Computed values

rutile TiO2, substitutional Ag on the Ti site (Ag_Ti), charge -2, spin 1/2, about C2h symmetry, nucleus: Ti with 6 O at 1.85 to 2.00 Å, 3.58 Å from the atom with the most spin, mean of 4 alike / DD-PBE0 on HSE06 geometries (remark: not checked against measurements) / ⁴⁷Ti quadrupolar coupling constant: -30.3 MHz
m-HfO2, substitutional Sn on the Hf site paired with substitutional Ti on the Hf site (Sn_Hf–Ti_Hf), charge +1, spin 1/2, about C1 symmetry, nucleus: Ti with 7 O at 1.89 to 2.24 Å, part of the defect, 2.06 Å from the atom with the most spin / r2SCAN on HSE06 geometries (remark: not checked against measurements) / ⁴⁷Ti quadrupolar coupling constant: 10.6 MHz
wurtzite AlN (space group P63mc), substitutional Mg on the Al site paired with substitutional Ti on the Al site (Mg_Al–Ti_Al), charge +1, spin 1/2, about Cs symmetry, nucleus: Ti with 4 N at 1.88 to 1.93 Å, part of the defect, 4.99 Å from the atom with the most spin / PBEsol on HSE06 geometries (remark: not checked against measurements) / ⁴⁷Ti quadrupolar coupling constant: 10.8 MHz
tetragonal SrTiO3 (space group I4/mcm), Mn on Ti's site, charge -1, spin 2, about C1 symmetry, nucleus: Ti with 6 O at 1.80 to 2.05 Å, 3.89 Å from the atom with the most spin / DD-PBE0 on HSE06 geometries (remark: not checked against measurements; some of the distortion may be the host's own) / ⁴⁷Ti quadrupolar coupling constant: -21.3 MHz